Compound, Case, Theory, Remark, Result
α-cristobalite SiO2(101) with a single-silanol density of 4.9 nm⁻², "reaction O-Y(MeCp)2* + H2O → O-Y(MeCp)(OH)* + MeCpH (co-reactant's ligand exchange; following O-H* + Y(MeCp)3 → O-Y(MeCp)2* + MeCpH; the grafted Y is bonded to one O and one OH of the surface), 1.63 nm² supercell", transition-state theory on RPBE//r2SCAN+rVV10, r2SCAN+rVV10 missed its lab check on barriers, common logarithm of the rate coefficient in s⁻¹ for reaction from the adsorbed state at T = 400 °C 6.8
clean Si(001)-2x1, "reaction SnH4(g) → SnH3* + H* (dissociative adsorption) at the two atoms of one dimer (bare Ge and bare Ge), 2.36 nm² surface cell", transition-state theory on r2SCAN+rVV10, this method missed its lab check on barriers, log10 of the rate coefficient in s⁻¹ for crossing the barrier out of the adsorbed state at 400 °C 9.8; log10 of the rate coefficient in s⁻¹ for crossing the barrier out of the adsorbed state at 600 °C 10.2; log10 of the rate coefficient in s⁻¹ for crossing the barrier out of the adsorbed state at 800 °C 10.5; log10 of the rate coefficient in s⁻¹ for crossing the barrier out of the adsorbed state at 1000 °C 10.6
"Si(100)-(2×1), with one H on each dimer atom", "etch step (*Si)2(*SiH)SiF + HF(g) + H2O(g) → (*Si)(*SiH)SiF2 + *SiH + H2O(g) (HF breaking the Si-Si back bond, with H2O as the proton's relay; doped with P; P in place of a subsurface Si, two bonds from the site), 1.18 nm² cell", transition-state theory on r2SCAN+rVV10, "this method missed its lab check on barriers; a state is metallic, and so sensitive to the k-mesh; for very heavy doping, and the dopant's effect is uncertain by about 0.1 eV", common logarithm of the rate coefficient in s⁻¹ for crossing the barrier from the adsorbed state at 25 °C -5.6; common logarithm of the rate coefficient in s⁻¹ for crossing the barrier from the adsorbed state at 250 °C 1.9; common logarithm of the rate coefficient in s⁻¹ for crossing the barrier from the adsorbed state at 600 °C 6.0
"hydroxylated α-Al2O3(0001), with 15.3 bridging OH per nm²", "reaction O-H* + Al(OMe)3 → O-Al(OMe)2* + MeOH (first ligand exchange), 1.37 nm² supercell", transition-state theory on r2SCAN+rVV10, this method missed its lab check on barriers; the products lie above the transition state, common logarithm of the rate coefficient in s⁻¹ for reaction from the adsorbed state at T = 100 °C 9.9; common logarithm of the rate coefficient in s⁻¹ for reaction from the adsorbed state at T = 200 °C 10.6; common logarithm of the rate coefficient in s⁻¹ for reaction from the adsorbed state at T = 300 °C 11.0; common logarithm of the rate coefficient in s⁻¹ for reaction from the adsorbed state at T = 400 °C 11.3
Ta(110) with 0.8 F per nm² on its terrace, "etch step *TaF3 + *F → TaF4(g) (the Ta is an adatom, and takes F from the terrace), 1.23 nm² cell", transition-state theory on r2SCAN+rVV10, not checked against measurements; a higher saddle may lie on the way; its electronic state is in doubt; the products lie above the transition state, decimal logarithm of the rate constant for surmounting the barrier (s⁻¹) at T = 25 °C 4.4; decimal logarithm of the rate constant for surmounting the barrier (s⁻¹) at T = 250 °C 7.9; decimal logarithm of the rate constant for surmounting the barrier (s⁻¹) at T = 600 °C 9.8
a-Si3N4 with 4.3 NH2/nm² and 4.3 NH/nm², "etch step (*N)3Si(NH2) + HF(g) + NH3(g) → (*N)3SiF + NH3(g) + NH3(g) (HF replacing NH2, with NH3 as the proton's relay), Si site, reactant r(Si-N) = 1.72, 1.75, 1.77, 1.77 Å, rupture of the 1.72 Å bond, A_cell = 1.16 nm²", transition-state theory on r2SCAN+rVV10, "this method missed its lab check on barriers; its edge-sharing tetrahedra may be unusually reactive; one patch of a glass that a learned potential made; one site of one small amorphous model; the barrier may be largely the molecule's release from another site; the surface is metastable, as it has a lower form", common logarithm of the rate coefficient in s⁻¹ for crossing the barrier from the adsorbed state at 25 °C -9.5; common logarithm of the rate coefficient in s⁻¹ for crossing the barrier from the adsorbed state at 250 °C 0.1
amorphous HfF4, "ligand transfer F* + Zn(C2H5)2 → C2H5* + ZnF(C2H5), which hands C2H5 to a top Hf atom (originally bonded to 6 F), 1.39 nm² cell", transition-state theory on r2SCAN+rVV10, this method missed its lab check on barriers; one site of one small amorphous model; the products lie above the transition state, "log10 of the unimolecular rate constant in s⁻¹ at 150 °C, adsorbed state to transition state 10.1; log10 of the unimolecular rate constant in s⁻¹ at 250 °C, adsorbed state to transition state 10.6; log10 of the unimolecular rate constant in s⁻¹ at 350 °C, adsorbed state to transition state 10.9"
unpassivated clean InSb(110) surface, "reaction CBr4(g) → CBr3* + Br* (dissociative adsorption; CBr3 goes to the Sb atom and Br to the In atom) at two bonded surface atoms (bare In and bare Sb), 1.80 nm² surface cell", transition-state theory on HSE06-D3(BJ)//r2SCAN+rVV10, r2SCAN+rVV10 missed its lab check on barriers; its electronic state is in doubt; this method's largest rise lies between other states, "log k (base 10, s⁻¹) relative to an intermediate as the starting state, T = 300 °C 7.8; log k (base 10, s⁻¹) relative to an intermediate as the starting state, T = 400 °C 8.5; log k (base 10, s⁻¹) relative to an intermediate as the starting state, T = 500 °C 8.9"
TiN(111) with a full monolayer of NH in the next-layer N positions, "reaction N-H* + Ti(OiPr)4 → N-Ti(OiPr)3* + iPrOH (first ligand exchange), 0.93 nm² surface cell", transition-state theory on r2SCAN+rVV10, this method missed its lab check on barriers; a higher saddle may lie on the way; crowded by its periodic images; the products lie above the transition state, log10 of the rate coefficient in s⁻¹ for crossing the barrier out of the adsorbed state at 100 °C 4.0; log10 of the rate coefficient in s⁻¹ for crossing the barrier out of the adsorbed state at 200 °C 5.9; log10 of the rate coefficient in s⁻¹ for crossing the barrier out of the adsorbed state at 300 °C 7.1; log10 of the rate coefficient in s⁻¹ for crossing the barrier out of the adsorbed state at 400 °C 7.9
bare (111) surface of cubic bixbyite In2O3, "etch step Cl2(g) → Cl (on 1 In and 1 O) + Cl (on 2 In), with the surface's In-O parted (Cl2 breaking its Cl-Cl bond), 1.78 nm² surface cell", transition-state theory on r2SCAN+rVV10, not checked against measurements; a barrierless path may exist; a lower path may exist, common logarithm of the rate coefficient in s⁻¹ for crossing the barrier from the adsorbed state at 25 °C 10.7; common logarithm of the rate coefficient in s⁻¹ for crossing the barrier from the adsorbed state at 250 °C 11.2; common logarithm of the rate coefficient in s⁻¹ for crossing the barrier from the adsorbed state at 600 °C 11.4
Ru(10-10) with 1.1 Cl/nm² on the terrace, "etch step *RuOCl + *Cl → RuOCl2(g) (the Ru is an adatom, and takes Cl from the terrace), 0.92 nm² surface cell", transition-state theory on rev-vdW-DF2//r2SCAN+rVV10, not checked against measurements; its electronic state is in doubt; r2SCAN+rVV10's magnetism here may be an artefact; the products lie above the transition state, decimal logarithm of the rate constant for surmounting the barrier (s⁻¹) at T = 25 °C 5.0; decimal logarithm of the rate constant for surmounting the barrier (s⁻¹) at T = 250 °C 8.3; decimal logarithm of the rate constant for surmounting the barrier (s⁻¹) at T = 600 °C 10.0
clean wurtzite ZnO(10-10) surface, "ligand transfer O* + BF3 → O-BF2* + F*, which hands F to a top Zn atom (originally bonded to 3 O), 1.34 nm² surface cell", transition-state theory on HSE06-D3(BJ)//r2SCAN+rVV10, not checked against measurements; a higher saddle may lie on the way; the saddle covers only a later part of the step, "log10 of the unimolecular rate constant in s⁻¹ at 150 °C, adsorbed state to transition state 6.4; log10 of the unimolecular rate constant in s⁻¹ at 250 °C, adsorbed state to transition state 7.7; log10 of the unimolecular rate constant in s⁻¹ at 350 °C, adsorbed state to transition state 8.6"